Sc2Ni3Sn2 [R3m], V_Ni (q = 0) (8-fold site), 28 atoms/cell | DFT-PBEsol | density of states within about 0.4 eV of the Fermi level 0.684 states/eV per atom
Al2SnBr6 [R3] | DFT (LDA) (remark: doubtful: it includes the strain energy of another functional's geometry) | formation energy -1.11 eV per atom
(101)-oriented alpha-cristobalite GeO2 surface, film thickness 4.1 Å | HISS (remark: doubtful: it includes the strain energy of another functional's geometry) | surface energy 0.44 J/m²
(010)-oriented In2Al2PSb3 surface [Cm], film thickness 6.6 Å | HSEsol | electron affinity 4.61 eV
L12 VIr3, Au_V, 1/8 substitution | rev-vdW-DF2 (remark: doubtful: it includes the strain energy of another functional's geometry) | substitution energy 3.21 eV
Ti3HfCN3 [Amm2], V_N (q = 0) (next to 1 Hf and 5 Ti), 32 atoms/cell | DFT-PBEsol | density of states within about 0.4 eV of the Fermi level 0.360 states/eV per atom
ordered Ta0.5Nb0.5C [P2/m], V_Nb (q = 0) (site 2 of 2), 24 atoms/cell | DFT-PBEsol | density of states within about 0.4 eV of the Fermi level 0.306 states/eV per atom
CsRb2Cr3Se6 [Cm] | DFT-r2SCAN | transverse speed of sound in a polycrystal 2.381 km/s | elastic Debye temperature 267.5 K